{"compound": "CsRbHCl", "space_group": "R3m", "system": "(11-20) surface, 4.5 Å film", "method": "TASK", "ionization energy [eV]": 3.74}
{"compound": "half-Heusler CdNaAs", "system": "(1 1 0)-oriented surface, 4.6 Å film", "method": "SCAN+rVV10", "ionization energy [eV]": 3.52}
{"compound": "GeSi3", "space_group": "Pmmn", "system": "(100) surface, 9.7 Å film, hydrogen-capped", "method": "PBEsol", "ionization energy [eV]": 4.59}
{"compound": "BiSb2GaSe6", "system": "neutral V(Sb) center (5-fold site) in a sheet, 20-atom cell", "method": "PBEsol", "remark": "doubtful", "ionization energy [eV]": 5.39}
{"compound": "Mg3N2 (trimagnesium dinitride)", "space_group": "#194", "system": "(10-10)-oriented surface, 12.0 Å film", "method": "LDA", "ionization energy [eV]": 3.68}
{"compound": "Pd2SeS3", "space_group": "P21", "system": "(100) surface, 5.8 Å film", "method": "HSE06", "ionization energy [eV]": 6.03}
{"compound": "InSbSSe2", "system": "two-dimensional crystal", "method": "r²SCAN", "remark": "doubtful", "ionization energy [eV]": 5.51}
{"compound": "Cs2OsCl6", "space_group": "Fm-3m", "system": "(111) surface, 11.7 Å film", "method": "PBEsol+SOC", "ionization energy [eV]": 5.07}